Simulation summary

MgCdSTe (No. 25) | DFT-HSE06 | calculated largest E$_g$ near the Fermi energy: 1.913 eV | calculated gap between the highest occupied and lowest unoccupied levels: 1.913 eV
Mo4GaS8 (F-43m), Se substituting for S (3-fold site), 3.12% Se | DFT-PBEsol (remark: doubtful: the cells may differ in a second way, such as a distortion that only some of them made, so their differences needn't come from the stated change) | density of states within about 0.4 eV of the Fermi energy: 0.523 states/eV per atom